GGA-PBEsol gives HfTaTi2N2 in Pm a density of electronic states g(E) within roughly 0.2 eV on either side of the Fermi level of 0.453 states/eV per atom, an arithmetic mean of the Voigt and Reuss shear moduli of 121.1 GPa, a polycrystalline Young's modulus (Hill) of 307.7 GPa, a ħω_p (directional average) of 3.256 eV, a direction-averaged ρλ of 16.84 10⁻¹⁶ Ω m² and a VRH Poisson's ratio of 0.271.